Rb4Au7Sn2 intermetallic (R-3m, No. 166) (biaxial ε_∥ = +2.25%, (11-20) plane) was studied in LAK, where its density of electronic states g(E) within roughly 0.4 eV on either side of the Fermi level equals 0.251 states/eV per atom.
Within vdW-DF-C09, the potassium tungsten silver bromide K2WAgBr6 (Fm-3m, No. 225) (4 GPa) is found to have a V/N of 27 Å³/atom.
CCrNTi (Cm, No. 8) (biaxial ε_∥ = +2.4%, (001) plane) was studied in SCAN, where its magnetization M equals 0.0 μB per atom.
Ca2ZrTiO6 (I4/m) was studied in r²SCAN (remark: doubtful), where its directional harmonic mean hole mass ⟨1/m_h*⟩⁻¹ equals 0.758 m_e.